DFT results

r²SCAN run on Ba₃SiO₅ [I4/mcm] finished: mean Bader charge on barium atoms = 1.56 e, mean Bader charge on silicon atoms = 3.28 e, mean Bader charge on oxygen atoms = -1.59 e